First-principles data

According to DFT (r2SCAN), Zr2V2C3 (C2/m, #12) has a heat of formation of -0.87 eV/atom.

According to DFT (r2SCAN), V5ReFe4 (P4/mmm, #123) (remark: doubtful) has an aggregate shear-wave velocity V_S of 3.448 km s⁻¹ and a θ_D from elastic constants of 483.0 K.

At the vdW-DF3-opt2 level, La2Au6Al (P-3m1) shows a heat of formation of -0.72 eV/atom.

According to LAK, Cs2ScI5 (P4/mmm, #123) (under uniaxial strain of +1.5% in the [001] direction, other dimensions fixed) has a strain energy of 1.050 meV atom⁻¹ and a tension-positive uniaxial stress of 0.479 GPa.

At the MACE-MPA-0 (machine-learned potential) level, Sn4Zn4Te3Se5 (Cm, #8) (remark: doubtful: it includes the strain energy of another functional's geometry) shows a heat of formation of -0.41 eV/atom.

At the DFT (PBEsol) level, BaAuAg (C2/m) shows a cell volume per atom of 27.5 Å^3/atom.

At the DFT (LDA) level, YScTe4 (C2/c, #15) shows a calculated band gap E_g of 0.00 eV.

According to DFT (r2SCAN), Ba2SrCu3As3 (R32, #155) (R32-ordered, unlike-pair fraction 67%) has a calculated band gap E_g of 0.00 eV.

At the GAM level, Ta3Nb2Rh (P4/mmm, #123) (biaxially strained by -0.75% in the (001) plane) shows an electronic density of states near the Fermi level (within about 0.2 eV) of 0.846 states/eV per atom.

According to HSE12s+SOC, MoC (P63/mmc) has a cell volume per atom of 10.2 Å^3/atom.

At the hybrid DFT (HSE06) level, IrCr2SbO8 (Cmmm, #65) (remark: doubtful) shows a magnetic moment of 0.33 Bohr magnetons per atom.

At the DFT (r2SCAN) level, CaCu2Te2 (P-3m1) shows a direction-averaged hole mass m_h (harmonic mean) of 0.266 m_e.

According to rigid-ion Morse (force field), MgGeO3 (Pnma, #62) (at the lattice parameters of MgSiO3) has a modulus of rigidity (Hill average) of 155.9 GPa, a Hill Young's modulus E_H of 401.3 GPa, a Poisson's ratio (Hill) of 0.287, a longitudinal wave velocity of the polycrystalline aggregate of 9.710 km s⁻¹, an aggregate shear-wave velocity V_S of 5.303 km s⁻¹ and a θ_D from elastic constants of 856.6 K. Experiment gives unstrained MgGeO3 (ilmenite structure, R-3) a longitudinal speed of sound of 7.97 km/s (polycrystal) and a transverse speed of sound of 4.21 km/s (polycrystal).

At the HSE06+D3 level, C22H18B2 (P21/c, #14) (pressurized to 2 GPa) shows an electron effective mass of 1.57 m_e.

At the rev-vdW-DF2 level, HfVPt2S8 (P2/m, #10) shows a heat of formation of -0.82 eV/atom.

At the DFT (r2SCAN) level, Ti4Cr3C2N5 (R3m, #160) shows a calculated band gap E_g of 0.00 eV.